Simulation summary

H atom transfer from adsorbed CH3C(CH3)NCHCH2 to the Al-terminated Ni2Al3(10-11) surface, leaving CH3C(CH3)NCHCH*
functional: r²SCAN+rVV10//rev-vdW-DF2
remark: the same calculation in rev-vdW-DF2 missed its lab check
forward activation barrier from the adsorbed reactant: 1.46 eV
apparent activation barrier, referenced to the gas-phase reactant: -1.60 eV

amorphous Ga-Zn-O with Ga:Zn = 1:1, O atom (bonded to 2 Ga and 1 Zn; 3.71 Å from the defect) at an O vacancy holding two H (charge 0; as two H on metals; the missing O was bonded to 2 Ga and 1 Zn; nearest metals Ga at 1.8 Å, Ga at 1.9 Å, Zn at 2.4 Å, Zn at 2.6 Å and Ga at 3.4 Å)
functional: HSE06 on r²SCAN geometries
remark: such values missed their lab check; a learned potential made the glass; includes a lasting rearrangement of the glass
C_Q(¹⁷O): 5.89 MHz

Cu (Fm-3m, no. 225), ordered Cd-for-Cu substitution (1 per 16 Cu sites), neutral Cu15Cd cell of symmetry Im-3m
functional: DFT (r2SCAN)
average lattice parameter a referred to the host unit cell: 3.628 angstrom

hydroxylated (101) face of α-cristobalite SiO2 with 4.9 OH nm⁻² present as single silanols, band of the O-H stretch of weakly hydrogen-bonded OH bonded to B (one mode per cell) at the reacting site before the step B-O-H* + HfCl4 → B-O-HfCl3* + HCl (earlier: BCl3 binds at O-H and loses Cl as HCl, then H2O replaces the grafted group's Cl with OH, releasing HCl (twice)), 1.6 nm² cell
functional: rev-vdW-DF2
remark: not checked against measurements
IR band intensity per simulation cell (electric field along the surface normal): 35 km/mol

extra Rh atom in borophosphosilicate glass with 3 B and 2 P per 14 Si, charge 0, mean over cells' lowest sites
functional: DFT (r2SCAN)
remark: the glass is a bond-switching model
Bader effective charge of Rh, positive for electron loss: 0.31 e
total magnetic moment: 1 Bohr magnetons

rhodium acetylacetonate complex Rh(acac)3 adsorbed on Rh(100), acac: acetylacetonate
functional: RPBE//rev-vdW-DF2
remark: the same calculation in rev-vdW-DF2 missed its lab check
E_ad (negative = bound): 0.83 eV
formation energy w.r.t. Rh(s) + CH4(g) + H2O(g) + H2(g): 20.48 eV

interstitial H near the polar-face SiO2/4H-SiC interfaces, model 3, 2.4 Å into the amorphous SiO2 from interface 2, the C face, (000-1), of 4H-SiC against SiO2, bonded to 1 O at charge +1, bonded to 1 O at charge -1
functional: HISS
remark: one site in one model; includes a wider rearrangement of the stack; its rebonding leaves an atom further out short of a bond; involves a charge that breaks a bond of the interface's own; the H stays a proton, with its electrons on the stack's own atoms; its depth differs with its charge; the same calculation in HSE06 missed its lab check
thermodynamic charge-state transition energy (+1/0) measured from the valence band top of 4H-SiC: 1.34 eV

tetragonal SrTiO3, Ti-site vacancy, net spin 1 μB at charge -1 and 0 μB at charge -2, in a metastable form at charge -1
functional: HSE06 + one-dimensional multiphonon theory
remark: one charge is never the lowest (negative U); depends on the cell's size; may include a distortion of the host itself; from an extrapolated curve; other routes probably dominate; such values missed their lab check badly, and real capture can be far faster
hole capture cross section by direct multiphonon emission at room temperature for the defect in charge state -2: 4e-16 cm²
hole capture cross section by direct multiphonon emission at 150 K for the defect in charge state -2: 5e-17 cm²
hole capture cross section by direct multiphonon emission at 450 K for the defect in charge state -2: 1.2e-15 cm²
direct multiphonon rate coefficient for hole capture at room temperature into the defect with initial charge q = -2: 2.6e-09 cm³/s
activation energy of the hole capture cross section near 300 K for charge state -2: 0.08 eV

Pbcn-phase HfO2 with Al and V substituting 9.38% and 9.38% of the cations, respectively, stress-free, one quasi-random Hf26Al3V3O64 cell
functional: r²SCAN+rVV10
remark: not checked against measurements
shortest pseudocubic lattice parameter: 4.827 angstrom
intermediate axis length of the pseudocubic unit cell: 5.109 angstrom
maximum pseudocubic lattice parameter: 5.645 angstrom

Co (P63/mmc), step along [0001] on the (10-10) surface, unreconstructed, terrace ending in a close pair of planes, one layer high, from the vicinal (6-1-50) surface with terraces 13.5 Å wide, second lowest-energy edge termination in PBEsol, whose least coordinated atom is Co with 5 neighbours, mean over the Co atoms with 8 neighbours within 2.92 Å
functional: DFT (PBEsol)
displacement u_⊥ from the bulk lattice site (normal to the vicinal plane, positive outwards): -0.08 angstrom
mean signed deviation of bond lengths from their bulk values: -1.2 %
centre of gravity of the occupied d states referenced to the Fermi energy: -2.06 eV
atomic magnetic moment: 1.77 Bohr magnetons

bare Al(111), ordered monolayer of the phosphonic acid C4H11O3P (R-PO(OH)2 → RPO3H* + ½ H2, R = butyl), 4.84 molecules per nm², 1 per cell
functional: BEEF-vdW on rev-vdW-DF2 geometries
remark: not checked against measurements; a thicker slab binds a little more weakly
energy change per molecule on reaction of the gas with the uncoated surface (negative if energy is released): -2.28 eV

amorphous form of Ga2O3, O atom (bonded to 3 Ga; 1.99 Å from the defect) at interstitial H (charge -1; as a hydroxyl; nearest metals Ga at 2.4 Å, Ga at 2.5 Å, Ga at 2.7 Å, Ga at 2.9 Å and Ga at 3.2 Å)
functional: DFT (r2SCAN)
remark: such values missed their lab check; a learned potential made the glass; metals trap two of the electrons; includes a lasting rearrangement of the glass; the sign means little, as η is near 1
C_Q(¹⁷O): -4.20 MHz
quadrupolar asymmetry parameter η_Q: 0.96

(-111) facet of monoclinic HfO2 hydroxylated to 2.3 terminal and 2.3 bridging OH sites per nm², band of the skeletal bend at Si bonded to two C, N and O (2 modes per cell) at the reacting site after the step O-H* + SiMe2(NMe2)2 → O-SiMe2(NMe2)* + HNMe2, 1.3 nm² cell
functional: r²SCAN+rVV10
remark: such values missed their lab check in r2SCAN+rVV10; the product may have lower forms; less sure, as it couples to atoms that were held
lowest harmonic frequency in the band: 359 cm^-1
maximum harmonic wavenumber among the band's modes: 379 cm^-1

[Ti(C3H2O4)2(OH)(H2O)]⁻ in aqueous solution, octahedral, singlet, ligand bound by 4 carboxyl O; ligand, in any protonation state: malonate
functional: B3LYP-D4/C-PCM with no outer waters
largest harmonic vibrational wave number ν̃: 3821 cm^-1

reaction Al(CH3)2Cl* → Al(CH3)2* + Cl* on Al/Ni-terminated NiAl(110) precovered with 3.0 (EtCp) per nm², 1.64 nm² cell
functional: RPBE//rev-vdW-DF2
remark: it may split as it lands; getting through the layer probably has a higher barrier; the reactant is unbound in this method, so this means little
forward activation barrier from the adsorbed reactant: 1.19 eV

amorphous Si2N2O with NH2 (1.7 nm⁻²), OH (3.4 nm⁻²) and NH (3.4 nm⁻²), after adsorption of HF at 3.4 nm⁻², 1.18 nm² cell
functional: r²SCAN+rVV10
remark: a rebuilt layer, which a real surface needn't reach; one patch of a glass that a learned potential made; the starting surface has a lower form
average Bader charge before modification on lifted surface O bonded to 1 added H: -1.69 e
average Bader atomic charge after the modification, for lifted surface O bonded to 1 of the added H: -1.47 e

non-crystalline HfO2 layer over a non-crystalline InGa3Zn2O8 underlayer, O atom (bonded to 1 Zn at 2.02 Å, 1 Ga at 2.13 Å and 2 In at 2.14 to 2.25 Å; 5.0 Å from the defect's centre; 2.4 Å into the amorphous InGa3Zn2O8 from the interface) at an O vacancy (charge 0; 2.0 Å into the amorphous HfO2 from the interface) in a stack
functional: hybrid DFT (HSE06)
remark: one small model of the interface; this charge may be bound only by the small cell
IAO-derived net atomic charge q(O) in the ground state: -0.94 e

Mg segregated to the Σ3 (112)[1-10] coherent twin STGB in body-centred cubic W, substituting for W, 8.13 solute atoms per nm²
functional: PBEsol + SOC + Landauer transport
remark: the same calculation in r2SCAN missed its lab check on pure metals' clean boundaries; the functionals differ widely on the added resistance; may not be converged
excess specific resistance relative to the clean boundary: 0.48 fΩ m²
specific resistance: 1.67 fΩ m²
average reflection probability R: 56.6 %
ballistic Landauer conductance per unit area: 0.3393 ×10¹⁵ S/m²

amorphous In-Ga-O with In:Ga = 2:1, O atom (bonded to 4 In; 3.71 Å from the defect) at an O vacancy holding two H (charge +2; as one H on metal and a hydroxyl; the missing O was bonded to 1 In and 2 Ga; nearest metals Ga at 2.0 Å, Ga at 2.1 Å, In at 2.4 Å, In at 3.0 Å and Ga at 3.7 Å)
functional: HSE06 on r²SCAN geometries
remark: such values missed their lab check; a learned potential made the glass
C_Q(¹⁷O): 1.83 MHz

amorphous ZrSiO4, reaction Si-O + H2 → Si-H + H-O of one molecule with one Si-O bond, lowest found in a search over such bonds
functional: PBE0-D3(BJ) on r²SCAN+rVV10 geometries
remark: the same calculation in r2SCAN+rVV10 missed its lab check on reaction energies; a learned potential made the glass; the search is unsure in glasses with a metal
net reaction energy E_rxn (reference: molecule in vacuum and empty glass matrix, negative values favorable): 0.37 eV

amorphous In-Ga-Zn oxide (In:Ga:Zn = 1:3:6), O atom (bonded to 1 Ga and 2 Zn; 2.85 Å from the defect) (the higher in coupling of 2 such) at interstitial H (charge -1; as H on metal; nearest metals Zn at 1.6 Å, Zn at 1.9 Å, Zn at 2.7 Å, Ga at 2.9 Å and Zn at 3.3 Å)
functional: DFT (r2SCAN)
remark: such values missed their lab check; a learned potential made the glass; usually not the lowest form at this charge; includes a lasting rearrangement of the glass
C_Q(¹⁷O): 5.06 MHz
quadrupolar asymmetry parameter η_Q: 0.49

wurtzite AlN (P6_3mc, no. 186), substitutional Sc impurity at the Al site paired with an Al-site vacancy, charge 0, spin 3/2, about Cs symmetry, nucleus: N with 3 Al at 1.88 to 1.91 Å, 3.5 Å from the atom with the most spin
functional: PBEsol on HSE06 geometries
isotropic ¹⁴N hfcc: 7.23 MHz
nitrogen-14 anisotropic hyperfine parameter (A∥ − a)/2: 9.23 MHz
¹⁴N quadrupole coupling constant e²qQ/h: 3.79 MHz
N↑ − N↓ in the atom's Voronoi cell: 0.625 electrons

monoclinic (P21/c) Hf0.25Zr0.75O2 with Al on 12.5% of the cation sites and compensating vacancies on 3.12% of the O sites, stress-free, one quasi-random Zr21Hf7Al4O62 cell
functional: DFT (PBEsol)
remark: not checked against measurements
mean electronic dielectric constant: 5.03

wurtzite BeO (P63mc), vacancy of O next to a vacancy of O, charge -2
functional: DFT (r2SCAN)
remark: such values missed their lab check
initial-state shift in O 1s core-electron binding energy (ΔCEBE) from its perfect-crystal value, for a single atom 5.7 Å from the defect center: -2.17 eV

pristine β-Si3N4(0001), C atom (bonded to H and 2 C, and to Si of the surface) of intact adsorbed Pt(MeCp)Me3, coverage 0.67 per nm²
functional: HSE06 ΔSCF on r²SCAN+rVV10 geometries
remark: not checked against measurements; the surface is metastable, as it has a lower form; partly dissociated, with a bond stretched by over 18%; at best metastable, as a reacted form is lower
core-level C 1s binding-energy shift (relative to C bonded to H, 2 C and Pt in gaseous Pt(MeCp)Me3, 1.41, 1.43 and 2.33 Å from its heavy neighbours): -0.47 eV

TaSi2 (P6_222, no. 180), interstitial Cd (Cd(i)) diffusion
functional: optB86b-vdW on r²SCAN geometries
remark: not checked against measurements
migration barrier E_m (∥ [001]): 1.17 eV
migration energy for three-dimensional diffusion: 1.19 eV
formation energy of the highest transition state for Cd migration, referenced to bulk Cd: 7.11 eV

monoclinic ZrO2 (P21/c), Ge on Zr's site next to N on O's site, charge 0, spin 1/2, on the O site with 3 Zr at a mean 2.09 Å, about C1 symmetry, nucleus: Zr with 6 O at 2.05 to 2.31 Å and 1 N at 2.25 Å, 2.25 Å from the atom with the most spin
functional: hybrid DFT (HSE06)
remark: this charge is never the stable one; the isotropic part lacks core polarization
axial hyperfine parameter b of ⁹¹Zr (defined by A∥ = a + 2b): 0.74 MHz

fluorinated bixbyite In2O3(111), with 3.4 F per nm², ligand transfer F* + SiBr4 → Br* + SiFBr3, which hands Br to a top In atom (originally bonded to 3 O and 3 F), 1.78 nm² cell
functional: ωB97M-V//r²SCAN+rVV10
remark: r2SCAN+rVV10 missed its lab check on barriers; a higher saddle may lie on the way; a lower path may exist; the barrier may be largely the molecule's release from another site; the reagent may bind far more strongly at the surface's O
intrinsic barrier from the adsorbed state: 1.11 eV
effective activation energy E_a,eff (largest uphill climb from any state to a later one, desorption included): 1.11 eV

Au(Al) Σ11 (113)/[1-10] symmetric tilt grain boundary, fcc Au host with Al at the boundary, substituting on the most compressed Au site, one solute atom per 0.71 nm²
functional: DFT (r2SCAN)
remark: this method missed its lab check
dopant or impurity segregation energy, bulk Au substitutional site as zero (negative if trapped): 0.00 eV

a shorted capacitor of polar (Pca21) HfO2 (001) between Ti-ended TiN(111) electrodes, 8 cation planes thick, rock-salt TiN strained to fit the film, abrupt single-domain model, polarization counted from cubic fluorite, with 1/2 O added and 1/2 H added for each outermost cation at its top interface, polarized away from the top interface, at the interface that the polarization points away from
functional: r²SCAN+rVV10
remark: not checked against measurements
interlayer spacing between the last cation layer of the film and the first electrode layer: 2.85 angstrom
buckling of the first electrode layer: 0.25 angstrom
area-normalized Bader charge of the adjacent half-electrode: 10.33 e/nm²
⟨q_Bader⟩ of the film's outermost H atoms: -0.57 e
⟨q_Bader⟩ of the film's outermost O atoms: -1.37 e
z(outermost H) − z(outermost cations) in the film (z pointing outward): 1.70 angstrom

the reaction SiH3N(CH3)2* → N(CH3)2* + SiH3* on Co/Si-terminated CoSi(100) precovered with 1.9 (EtCp) per nm², 1.56 nm² cell
functional: harmonic transition-state theory on rev-vdW-DF2
remark: this method missed its lab check on clean surfaces' barriers; only an estimate, as no saddle converged; may be too fast, as any rise to the separated fragments isn't counted
log10(reaction probability per collision from the gas) at 300 °C, site blocking by the layer ignored: -0.8

the aqueous cleavage of the Ta-O bond of TaO(OH)2-OTaO(OH)2 (a cluster model of Ta2O5) by water, 6 further explicit waters, in pure water, hydrolysis
functional: ωB97M-V/SMD//B3LYP-D4
remark: this method missed its lab check; includes the metal's uptake of water; the metal may hold too few waters; forms with a further bridge, which can be much lower, were left out
Gibbs free energy of association of the separated reactants into the reactant complex at 25 °C: -117.1 kJ/mol
ΔG_TS relative to the free reactants for Ta–O bond scission at 25 °C: -49.2 kJ/mol
Gibbs free energy of the product complex relative to the separated reactants at 25 °C: -76.7 kJ/mol